First-principles data

crystal, symmetry, system, method, result
tetragonal GaRuCr, No. 107, 99Ru Mössbauer effect, r²SCAN, isomer shift (IS) at the Ru site relative to Ru metal -0.33 mm/s; e²qQ for Ru 0.11 mm/s; EFG tensor eigenvalue V_zz for Ru 1.41 ×10²¹ V/m²; η_Q(Ru) 0.46
Ti2MnRh, Fm-3m, -, r²SCAN, mean atomic volume 13.8 A^3/atom
tetragonal NbSrO₃, -, -, r²SCAN, g(E_F) 0.25 per eV per atom
Ba2ThTiS6, C2/m, -, r2SCAN+rVV10, mean Bader basin volume V_Bader of Ba 27.4 Å3; mean Bader basin volume V_Bader of Th 20.0 Å3; mean Bader basin volume V_Bader of Ti 8.8 Å3; mean Bader basin volume V_Bader of S 29.2 Å3
rhombohedral BiLa₂CaO₆, No. 146, -, r2SCAN shifted to the HSE06 gap, "calculated offset of the absorption onset above the band gap 0.10 eV; direct absorption onset at α = 10 μm⁻¹ 1.30 eV; linear absorption coefficient (direct transitions, 589 nm) 0.00 per μm; photovoltaic efficiency limit of a 0.5 μm film from direct optical transitions 6.3 %"
trigonal BaSbTeO₆, No. 149, -, r²SCAN, E_f -1.75 eV atom⁻¹
orthorhombic AlAuMg, No. 62, -, r²SCAN, hyperbolic bandwidth 0.00 eV; ⟨ε_2^inter⟩ (800–2500 nm) 53
tetragonal Co₃CrTi₄, No. 123, -, r²SCAN, average net Bader charge per Ti atom 1.22 e; average net Bader charge per Cr atom -0.93 e; average net Bader charge per Co atom -1.32 e
orthorhombic NiCo₃P₂, No. 26, -, r²SCAN, g(E_F) 0.34 per eV per atom
TiCu4ZnAl2, I41/amd, -, r²SCAN, average net Bader charge per Ti atom 1.32 e; average net Bader charge per Cu atom -1.04 e; average net Bader charge per Zn atom 0.24 e; average net Bader charge per Al atom 1.29 e
orthorhombic Sn₄Sr, No. 63, -, r²SCAN, G 16.8 GPa; Young's modulus 44.7 GPa; Poisson's ratio ν 0.33; calculated density 6.44 g/cm^3; inverse volume compressibility 44.1 GPa; Ranganathan–Ostoja-Starzewski anisotropy index 0.44
NpBr3, P63/m, -, r2SCAN+rVV10, hole effective mass along the c axis 22 mₑ